First-principles data

compound	symmetry	case	theory	remark	result
amorphous Ga2O3 (a-Ga2O3)	-	metal with a share of the trapped electrons at an O vacancy holding one H (charge -1; with two electrons trapped on metals)	r²SCAN	such values missed their lab check; a learned potential made the glass; some sites aren't minima in HSE06; some sites include a lasting rearrangement of the glass	average magnitude of ⁷¹Ga C_Q in GaO_3H_1 environments (4 sites) 27.8 MHz; mean absolute value of the quadrupole coupling C_Q of ⁷¹Ga at the 8 sites bonded to 4 O atoms 23.2 MHz
a free-standing (111) film of 6 cation layers cut from monoclinic (P21/c) Hf0.5Zr0.5O2	-	Hf and Zr in alternate planes, bare, doped with 2 La for Hf and 1 O vacancy per 49 Å² cell, dopants in the outermost cation layer	LDA on r²SCAN+rVV10 geometries	the same calculation in r2SCAN+rVV10 missed its lab check	energy of segregation from the slab's innermost layers (negative when energetically favourable) -1.616 eV per La
ligand-exchange pathway from HfH2F2 + BH3 to HfH3F + BH2F in the gas phase	-	-	ωB97X-D3(BJ)	-	reaction entropy change ΔS at 298 K and a pressure of 1 bar 8.1 J/(mol K); zero-point vibrational energy contribution to the heat of reaction -0.4 kJ/mol
cuprous oxide	#224	H-N pair (H_i–N_O), charge 0, Cs symmetry, local vibrational mode: the highest of 5, mainly a stretch of N-H	RPBE at r²SCAN's lattice	the structure may be metastable in r2SCAN	ν_harm 3048 1/cm
amorphous SiO2 with 4.1 OH per nm²	-	band of the Si-O stretch of OH bonded to Si (mixed with the motion of the slab's own bonds; 4 modes per cell) at the reacting site before the step O-H* + SiMe3(NC4H8) → O-SiMe2(NC4H8)* + CH4, 1.5 nm² cell	r²SCAN+rVV10	such values missed their lab check in r2SCAN+rVV10; one small patch, and a learned potential made the glass	intensity-weighted mean harmonic frequency 973 1/cm; harmonic wavenumber after deuteration (H → D) 960 1/cm
P substituting for Cu at the Σ5 (310)[001] symmetric tilt grain boundary in θ-CuAl2	-	solute coverage 1.1 atoms/nm²	RPBE	not checked against measurements; may include another fault beside the boundary	E_seg (best site, relative to the matching site in bulk CuAl2, negative if bound) -0.41 eV
clean Mo(110)	-	ordered monolayer of the thiol C6H6S (R-SH → RS* + ½ H2, R = phenyl), 4.09 molecules/nm², 2 per cell	rev-vdW-DF2	a ring has leant over, and binds through its carbons	⟨N_bonds⟩ (molecule–surface) 5.5 per molecule; mean molecule–substrate carbon–molybdenum bond distance 2.42 Å
elementary step BHF2* + * → BF2* + H* on Pt(111)	-	-	RPBE//rev-vdW-DF2	no saddle was found on the path	energy of the highest point on the proposed path relative to the adsorbed reactant 0.02 eV; barrier along the proposed path, relative to the gas-phase reactant 0.08 eV
clean InAs(001) with the β2(2×4) reconstruction	-	reaction CCl4(g) → CCl3* + Cl* (dissociative adsorption; CCl3 goes to the As atom and Cl to the In atom) at a threefold atom at the trench's edge and the dimer atom that it bears (bare In and bare As), surface supercell of 2.96 nm²	transition-state theory on rev-vdW-DF2//r²SCAN+rVV10	r2SCAN+rVV10 missed its lab check on barriers; its electronic state is in doubt	log10 of the rate in s⁻¹ per unoccupied site for gas-phase reactant at 1 Torr crossing the barrier at 400 °C 1.8; log10 of the rate in s⁻¹ per unoccupied site for gas-phase reactant at 1 Torr crossing the barrier at 550 °C 2.0; log10 of the rate in s⁻¹ per unoccupied site for gas-phase reactant at 1 Torr crossing the barrier at 700 °C 2.2; log10 k_ads→TS (k in s⁻¹) at 400 °C 9.3; log10 k_ads→TS (k in s⁻¹) at 550 °C 10.0; log10 k_ads→TS (k in s⁻¹) at 700 °C 10.4
shorted capacitor of polar (Pca21) Hf0.5Zr0.5O2 (001) on Ti-ended TiN(111) and under Nb-ended NbN(111)	-	8 cation planes thick, ordered alloy, rock-salt TiN and rock-salt NbN strained to fit the film, abrupt single-domain model, polarization counted from cubic fluorite, at the top electrode	LDA on r²SCAN+rVV10 geometries	the same calculation in r2SCAN+rVV10 missed its lab check; an electrode reconstructed; a band edge may be pinned at the Fermi level; electrons in the film probably pin an interface's barrier; includes any change in the interface's bonding	change in electron barrier height on polarisation reversal (pointing away from the electrode minus towards it) 0.50 eV
HCOO adsorbed on Ru(0001) precovered with 5.9 Cl per nm²	-	1.02 nm² cell	RPBE//rev-vdW-DF2	the same calculation in rev-vdW-DF2 missed its lab check on clean surfaces	ΔE_form with H2O, CH4 and H2 gases as the energy reference 1.93 eV; shift in adsorption energy vs. the clean surface (positive if weaker) 0.37 eV
amorphous In-Ga-Zn oxide (In:Ga:Zn = 2:1:3)	-	Zn atom (bonded to 4 O; 3.57 Å from the defect) at an O vacancy holding one H (charge +1; as H on metal; the missing O was bonded to 1 In, 1 Ga and 2 Zn; nearest metals Zn at 1.8 Å, Zn at 1.9 Å, In at 2.2 Å, Ga at 2.3 Å and Zn at 3.4 Å)	r²SCAN	such values missed their lab check; a learned potential made the glass	C_Q (e²qQ/h) of ⁶⁷Zn -20.0 MHz; η (EFG) 0.69